Calculated properties

SnHgAs$_{2}$ (space group I-42d) was studied in r2SCAN+rVV10, where its formation energy per atom equals -0.04 eV per atom.